{"formula": "C12H16N2O4", "sg": "P21/c", "xc": "r2SCAN+rVV10", "minimum H–O interatomic distance [Å]": 0.98, "minimum H–N interatomic distance [Å]": 1.02, "minimum C–H interatomic distance [Å]": 1.08, "minimum C–O interatomic distance [Å]": 1.25, "distance between nearest carbon atoms [Å]": 1.39}
{"formula": "RbKAgH3", "sg": "P21/m", "xc": "DFT (r2SCAN)", "minimum Ag–H interatomic distance [Å]": 1.68, "minimum K–H interatomic distance [Å]": 2.57, "minimum Rb–H interatomic distance [Å]": 2.85}
{"formula": "TlHg2InF8", "sg": "P-1", "xc": "DFT (r2SCAN)", "minimum In–F interatomic distance [Å]": 2.05, "minimum Hg–F interatomic distance [Å]": 2.12, "minimum Tl–F interatomic distance [Å]": 2.65}
{"formula": "Ge2Br3F", "sg": "C2/m", "xc": "r2SCAN+rVV10", "minimum Ge–F interatomic distance [Å]": 1.83, "minimum Ge–Br interatomic distance [Å]": 2.48}